Calculated properties

According to MACE-MPA-0 (machine-learned potential), the (110) surface of TiB (space group Pnma) (8.1 Å film) has a surface energy γ of 3.2 J/m^2.

According to vdW-DF-cx, Ag4La5(010) (space group #12) (6.0 Å film) (remark: doubtful: it includes the strain energy of another functional's geometry) has a surface energy γ of 1.1 J/m^2.

At the PET-OMat-S (machine-learned potential) level, SnCs2BrI3(100) (space group #71) (14.4 Å film) shows a surface energy γ of 0.1 J/m^2.

At the GGA-PBEsol level, the (100) surface of MgLa2Co2 (space group C2/m) (8.7 Å film) shows a surface energy γ of 1.0 J/m^2.

At the PET-OMat-S (machine-learned potential) level, the (110) surface of MgY2Sc (space group P4mm) (7.4 Å film) shows a surface energy γ of 0.8 J/m^2.

According to rigid-ion Morse (force field), Sn3GeO8(010) (space group #71) (9.9 Å film) has a surface energy γ of 1.9 J/m^2.

At the GGA-PBEsol level, Fe2MnGe(110) (space group #216) (4.0 Å film) shows a surface energy γ of 2.1 J/m^2.

According to HSE12, hcp Sn(0001) (space group #194) (21.3 Å film) (remark: doubtful: it includes the strain energy of another functional's geometry) has a surface energy γ of 0.4 J/m^2. When Sn (I41/amd) is measured, the mean surface energy is 0.685 J/m² (in Sn vapour, wire stretching).

At the DFT-LDA level, TlCdLi2(110) (space group #216) (9.5 Å film) (remark: doubtful: it includes the strain energy of another functional's geometry) shows a surface energy γ of 0.9 J/m^2.

According to GGA-PBEsol, Ga2AgAsSe2(100) (space group #119) (4.0 Å film) has a surface energy γ of 0.4 J/m^2.

According to N12, the (10-10) surface of Ag5Cu4 (space group P31m) (16.5 Å film) (remark: doubtful: it includes the strain energy of another functional's geometry) has a surface energy γ of 1.1 J/m^2.

At the GGA-PBEsol level, Nb6C5N(10-10) (space group #162) (13.8 Å film) shows a surface energy γ of 3.7 J/m^2.

At the r²SCAN level, K4OBr2(100) (space group #139) (5.1 Å film) shows a surface energy γ of 0.2 J/m^2.

At the HISS level, the (001) surface of SrHN (space group Cmcm) (8.1 Å film) (remark: doubtful: it includes the strain energy of another functional's geometry) shows a surface energy γ of 0.4 J/m^2.

According to BLYP, PdBaSbO6(11-20) (space group #149) (10.5 Å film) (remark: doubtful: it includes the strain energy of another functional's geometry) has a surface energy γ of 0.8 J/m^2.

According to WC, Y2Mg(110) (space group #123) (5.2 Å film) (remark: doubtful: it includes the strain energy of another functional's geometry) has a surface energy γ of 1.1 J/m^2.

At the HSE level, AuLaBa2(110) (space group #99) (13.8 Å film) (remark: doubtful: it includes the strain energy of another functional's geometry) shows a surface energy γ of 0.4 J/m^2.

At the r²SCAN level, PbAgLa(11-20) (space group #186) (9.7 Å film) shows a surface energy γ of 1.0 J/m^2.

According to GGA-PBEsol, anti-Ruddlesden-Popper Na4OI2(100) (6.9 Å film) has a surface energy γ of 0.3 J/m^2.

According to r2SCAN+rVV10, CrMoW2N4(11-20) (space group #187) (7.0 Å film) has a surface energy γ of 2.8 J/m^2.

According to GGA-PBEsol, GaTi2C(11-20) (space group #166) (9.1 Å film) has a surface energy γ of 2.7 J/m^2.

According to rMS-RPBEl, CuPd3Ba3(001) (space group #12) (14.9 Å film) (remark: doubtful: it includes the strain energy of another functional's geometry) has a surface energy γ of 0.5 J/m^2.

According to r2SCAN+D3(BJ), the (11-20) surface of RbHS (space group R3m) (10.3 Å film) has a surface energy γ of 0.3 J/m^2.

At the HISS level, Li5NBr2(010) (space group #71) (14.9 Å film) (remark: doubtful: it includes the strain energy of another functional's geometry) shows a surface energy γ of 0.4 J/m^2.